Computed values

With r2SCAN+rVV10, we obtain for tetragonal CsAuI3 perovskite a bulk modulus of 16 GPa.

Calculations on aluminum orthoarsenate (I-4) with r²SCAN yield a change of the gap with temperature near 300 K at a fixed lattice, with r2SCAN's phonons of -1.760 meV/K.

Calculations on Cu4O(AsO4)2 (P-1) with r²SCAN yield a shear modulus of 38 GPa and a Young's modulus of 97 GPa.

Calculations on Ca3SnSe4 (R-3m) with r2SCAN+rVV10 yield a calculated least direct gap of 1.81 eV.

With r2SCAN+rVV10, we obtain for PbPo2 (I4/mcm) a net moment of 0.0 μB/atom.

With r2SCAN+rVV10, we obtain for CaRh2 (Fd-3m) a mean energy of a set of vacancies of 1.86 eV.

Calculations on the (001) facet of RuAl2 (I4/mmm) with PET-MAD, on structures that it relaxed and DFT didn't (remark: on (001), C next to Al and Ru, O to Al) yield a barrier to splitting adsorbed CO by a learned potential, which relaxed the structures of 0.70 eV and an energy of CO's fragments side by side by a learned potential, which relaxed the structures of -1.36 eV.

With r2SCAN+rVV10, we obtain for Er4SiSe3 (I4/mmm) a bulk modulus of 87 GPa.